Simulation summary

wurtzite GaN (space group P63mc), Na on Ga's site, charge 0, spin 1, about Cs symmetry, nucleus: Ga with 4 N at 1.93 to 1.94 Å, 1.94 Å from the atom with the most spin, mean of 2 alike, the higher in isotropic coupling's size of 2 such by PBEsol on HSE06 geometries → ⁶⁹Ga quadrupolar coupling constant CQ 10.1 MHz, spin density integrated over the atom's Voronoi cell -0.002 electrons
β-Ga2O3 (space group C2/m, No. 12), nitrogen–nitrogen complex (N_{O}–N_{O}), charge +1, spin 1/2, on the O site with 3 Ga at a mean 1.87 Å and the O site with 3 Ga at a mean 1.87 Å, about C2h symmetry, nucleus: Ga with 6 O at 1.91 to 2.12 Å, 4.35 Å from the atom with the most spin, mean of 4 alike by PBEsol on HSE06 geometries (remark: this charge is never the stable one) → ⁶⁹Ga quadrupolar coupling constant CQ 13.9 MHz, spin density integrated over the atom's Voronoi cell 0.000 electrons
InGaZnO4 (space group P2/m, No. 10), nitrogen–lithium complex (N_{O}–Li_{Zn}), Ga and Zn ordered in rows, charge +1, spin 1/2, on the O site with 2 Ga and 2 Zn at a mean 2.03 Å, about C1 symmetry, nucleus: Ga with 4 O at 1.87 to 2.06 Å and 1 N at 2.10 Å, 2.1 Å from the atom with the most spin by DD-PBE0 on HSE06 geometries (remark: this charge is never the stable one) → ⁶⁹Ga quadrupolar coupling constant CQ 19.8 MHz, spin density integrated over the atom's Voronoi cell 0.012 electrons